Task: estimate the RPBE result for PrNiAs2 (110) [I-4m2, #119].
Answer: C adsorption energy (RPBE) 3.46 eV, energy of adsorption of CH3 (GGA-RPBE) 1.18 eV and relative adsorption energy E_ad(C) − E_ad(CH3) at the RPBE level 2.28 eV

Q: What does RPBE give for the (110) surface of B2 RhGa [Pm-3m]?
A: The C adsorption energy (RPBE) is 3.38 eV, the energy of adsorption of CH3 (GGA-RPBE) is 1.04 eV and the relative adsorption energy E_ad(C) − E_ad(CH3) at the RPBE level is 2.34 eV.

Task: estimate the RPBE result for HoCuPb (10-12) [P6_3mc, #186].
Answer: C adsorption energy (RPBE) 2.27 eV

Task: estimate the RPBE result for Mn3Ni4Sb3 (110) [Imm2, #44].
Answer: C adsorption energy (RPBE) 1.98 eV, O adsorption energy (RPBE) -0.41 eV and RPBE adsorption energy of C relative to that of O 2.38 eV

Q: What does RPBE give for the (010) surface of SmNi4Sn [Cmmm]?
A: The C adsorption energy (RPBE) is 1.43 eV, the O adsorption energy (RPBE) is -1.04 eV and the RPBE adsorption energy of C relative to that of O is 2.47 eV.

Q: What does RPBE give for LaIrSn (10-10) [P-62m, #189]?
A: The C adsorption energy (RPBE) is 2.34 eV, the energy of adsorption of CH3 (GGA-RPBE) is 0.47 eV and the relative adsorption energy E_ad(C) − E_ad(CH3) at the RPBE level is 1.88 eV.

Q: What does RPBE give for ScZrNi2Pb2 (001) [P-4m2, #115]?
A: The C adsorption energy (RPBE) is 2.64 eV.

Task: estimate the RPBE result for Pd2PtSn3 (0001) [P6_3/mcm, #193].
Answer: C adsorption energy (RPBE) 3.09 eV

Task: estimate the RPBE result for Zr2Co2PbBi (001) [P-4m2, #115].
Answer: C adsorption energy (RPBE) 2.94 eV, energy of adsorption of CH3 (GGA-RPBE) 0.39 eV and relative adsorption energy E_ad(C) − E_ad(CH3) at the RPBE level 2.54 eV

Task: estimate the RPBE result for LuCo2Tl (001) [Pmma, #51].
Answer: C adsorption energy (RPBE) 3.20 eV, energy of adsorption of CH3 (GGA-RPBE) 0.81 eV and relative adsorption energy E_ad(C) − E_ad(CH3) at the RPBE level 2.39 eV

Q: What does RPBE give for the (001) surface of tetragonal Mn2Sb [P4/nmm]?
A: The C adsorption energy (RPBE) is 3.35 eV, the energy of adsorption of CO (GGA-RPBE) is -0.68 eV and the relative adsorption energy E_ad(C) − E_ad(CO) at the RPBE level is 4.03 eV.

Q: What does RPBE give for TbZrNi2Sb2 (112) [P-4m2, #115]?
A: The C adsorption energy (RPBE) is 2.41 eV.